Compound; Case; Functional; Remark; ⁷¹Ga quadrupole coupling C_Q (eQV_zz/h) [MHz]
amorphous phase of InGaZnO₄ (3 K/ps quench); Ga atom (bonded to 4 O at 1.84 to 1.86 Å), melt-quench model no. 1, without defects; r2SCAN with semicore states; "such values missed their lab check; a learned potential made the glass"; 19.6